Simulation summary

Task: estimate the r2SCAN result for trigonal KCo2ScS4 [P-3m1].
Answer: largest site-resolved magnetic moment 2.29 Bohr magnetons, saturation magnetization 0.00 T and energy of the lowest non-ferromagnetic order relative to the ferromagnetic state -87 meV per magnetic atom

Task: estimate the r2SCAN result for cubic Mn2GeO4 [Fd-3m].
Answer: largest site-resolved magnetic moment 4.15 Bohr magnetons, saturation magnetization 0.00 T and energy of the lowest non-ferromagnetic order relative to the ferromagnetic state -83.3 meV per magnetic atom

Task: estimate the r2SCAN result for orthorhombic Gd4Ni4Si7 [Cmcm] (remark: the magnetic order is undecided).
Answer: largest site-resolved magnetic moment 7.10 Bohr magnetons, saturation magnetization 0.00 T, magnitude of the spin polarisation of the Fermi-level density of states 0.0 % and energy of the lowest non-ferromagnetic order relative to the ferromagnetic state -6 meV per magnetic atom

Task: estimate the r2SCAN result for hexagonal EuAuGe [P63/mmc].
Answer: largest site-resolved magnetic moment 6.76 Bohr magnetons, saturation magnetization 0.00 T, magnitude of the spin polarisation of the Fermi-level density of states 0.0 % and energy of the lowest non-ferromagnetic order relative to the ferromagnetic state -3 meV per magnetic atom

Task: estimate the r2SCAN result for cubic Ti3Cu [Pm-3m].
Answer: largest site-resolved magnetic moment 0.35 Bohr magnetons, saturation magnetization 0.27 T, magnitude of the spin polarisation of the Fermi-level density of states 35 % and energy of the lowest non-ferromagnetic order relative to the ferromagnetic state 4.7 meV per magnetic atom

Q: What does r2SCAN+U give for Mn2As2O7 [P-31m]?
A: The largest site-resolved magnetic moment is 4.25 Bohr magnetons, the saturation magnetization is 0.00 T and the energy of the lowest non-ferromagnetic order relative to the ferromagnetic state is -56.5 meV per magnetic atom.

Task: estimate the r2SCAN result for LiNbO3-type LiOsO3 [R3c].
Answer: largest site-resolved magnetic moment 1.03 Bohr magnetons and saturation magnetization 0.00 T

Q: What does r2SCAN give for hexagonal MnNiGa [P-62m]?
A: The largest site-resolved magnetic moment is 3.74 Bohr magnetons, the saturation magnetization is 1.16 T, the magnitude of the spin polarisation of the Fermi-level density of states is 47 % and the energy of the lowest non-ferromagnetic order relative to the ferromagnetic state is 89 meV per magnetic atom.

Q: What does r2SCAN+U give for LiNi4FeF12 [I41md]?
A: The largest site-resolved magnetic moment is 4.06 Bohr magnetons, the saturation magnetization is 0.00 T and the energy of the lowest non-ferromagnetic order relative to the ferromagnetic state is -27 meV per magnetic atom.

Task: estimate the PBE result for monoclinic CeTaO4 [P2/c].
Answer: largest site-resolved magnetic moment 0.89 Bohr magnetons, saturation magnetization 0.00 T and energy of the lowest non-ferromagnetic order relative to the ferromagnetic state -23 meV per magnetic atom

Task: estimate the r2SCAN+U result for monoclinic CoVF8 [P21].
Answer: largest site-resolved magnetic moment 3.10 Bohr magnetons, saturation magnetization 0.00 T and energy of the lowest non-ferromagnetic order relative to the ferromagnetic state -101 meV per magnetic atom

Q: What does r2SCAN+U give for VO [R3m]?
A: The largest site-resolved magnetic moment is 2.18 Bohr magnetons, the saturation magnetization is 0.00 T and the energy of the lowest non-ferromagnetic order relative to the ferromagnetic state is -302 meV per magnetic atom.

Task: estimate the PBE result for rhombohedral EuO2H [R-3m].
Answer: largest site-resolved magnetic moment 6.03 Bohr magnetons, saturation magnetization 1.32 T, magnitude of the spin polarisation of the Fermi-level density of states 100 % and energy of the lowest non-ferromagnetic order relative to the ferromagnetic state 25 meV per magnetic atom

Q: What does PBE+U give for LiAlV4O6 [C2/m]?
A: The largest site-resolved magnetic moment is 2.17 Bohr magnetons, the saturation magnetization is 0.00 T and the energy of the lowest non-ferromagnetic order relative to the ferromagnetic state is -273 meV per magnetic atom.

Task: estimate the r2SCAN+rVV10 result for Bi4MnSe7 [C2/m].
Answer: largest site-resolved magnetic moment 4.34 Bohr magnetons, saturation magnetization 0.00 T and energy of the lowest non-ferromagnetic order relative to the ferromagnetic state -16 meV per magnetic atom

Task: estimate the r2SCAN result for hexagonal Sr5CdPb3 [P63/mcm].
Answer: largest site-resolved magnetic moment 0.10 Bohr magnetons, saturation magnetization 0.03 T, magnitude of the spin polarisation of the Fermi-level density of states 6 % and energy of the lowest non-ferromagnetic order relative to the ferromagnetic state 2 meV per magnetic atom

In experiments on CoF3 (rhombohedral VF3 type, R-3c), the ordered moment is 4.4 μB (for Co, neutron diffraction).
Q: What does r2SCAN+U give for CoF3 [P-1]?
A: The largest site-resolved magnetic moment is 3.12 Bohr magnetons, the saturation magnetization is 0.00 T and the energy of the lowest non-ferromagnetic order relative to the ferromagnetic state is -148 meV per magnetic atom.

Q: What does r2SCAN give for RbCo2Ni2As2 [R-3m]?
A: The largest site-resolved magnetic moment is 1.91 Bohr magnetons, the saturation magnetization is 0.00 T, the magnitude of the spin polarisation of the Fermi-level density of states is 0.0 % and the energy of the lowest non-ferromagnetic order relative to the ferromagnetic state is -1 meV per magnetic atom.

Task: estimate the r2SCAN result for Ca3La3Sb4 [Cmmm].
Answer: largest site-resolved magnetic moment 0.10 Bohr magnetons, saturation magnetization 0.04 T, magnitude of the spin polarisation of the Fermi-level density of states 11 % and energy of the lowest non-ferromagnetic order relative to the ferromagnetic state 168 meV per magnetic atom

Q: What does r2SCAN give for trigonal TaRe2SiN2 [P-3m1]?
A: The largest site-resolved magnetic moment is 0.26 Bohr magnetons, the saturation magnetization is 0.16 T, the magnitude of the spin polarisation of the Fermi-level density of states is 22 % and the energy of the lowest non-ferromagnetic order relative to the ferromagnetic state is 1 meV per magnetic atom.

Task: estimate the r2SCAN result for orthorhombic Rb2Mn3Se4 [C222].
Answer: largest site-resolved magnetic moment 4.22 Bohr magnetons, saturation magnetization 0.23 T and energy of the lowest non-ferromagnetic order relative to the ferromagnetic state -296 meV per magnetic atom

Task: estimate the r2SCAN+U+rVV10 result for VTcBr6 [P42/m].
Answer: largest site-resolved magnetic moment 2.32 Bohr magnetons, saturation magnetization 0.00 T and energy of the lowest non-ferromagnetic order relative to the ferromagnetic state -160 meV per magnetic atom

Q: What does PBE give for MnFeGe3 [P3m1]?
A: The largest site-resolved magnetic moment is 1.99 Bohr magnetons, the saturation magnetization is 0.00 T, the magnitude of the spin polarisation of the Fermi-level density of states is 0.0 % and the energy of the lowest non-ferromagnetic order relative to the ferromagnetic state is -57 meV per magnetic atom.

Q: What does r2SCAN+rVV10 give for tetragonal Cs2KMnF6 [I4/mmm] (remark: the magnetic order is undecided)?
A: The largest site-resolved magnetic moment is 3.25 Bohr magnetons, the saturation magnetization is 0.26 T and the energy of the lowest non-ferromagnetic order relative to the ferromagnetic state is 0.0 meV per magnetic atom.